Simulation summary

| Compound | Symmetry | Method | Debye temperature from elastic constants [K] |
|---|---|---|---|
| ZnCd5S5Se | P31m, trigonal | GGA-PBEsol | 226.1 |